Simulation summary

| Crystal | System | Theory | Remark | Transition-state ΔZPE with respect to the free molecule and the bare glass [eV] | ZPE-corrected minus uncorrected reaction energy (both measured from the free gas and the empty glass) [eV] |
|---|---|---|---|---|---|
| hydrogenated amorphous silicon carbonitride (SiCN:H) with 39% H (modelled as Si36N22C28H54) | reaction Si-N + CH3OH → Si-OCH3 + H-N of one molecule with one Si-N bond, at one 1.72 Å bond picked as typical, with the attacked Si bonded to 2 N and 2 C, and the leaving N to 3 Si at angles of 113° and 121° to the bond | r2SCAN+rVV10 | the glass is a bond-switching model; the attacked bond doesn't fully break | -0.05 | 0.06 |